We ran DSH on Mg₃CdHg₂S₆ (C2/m, #12) and found that its calculated Eg (direct) is 3.224 eV.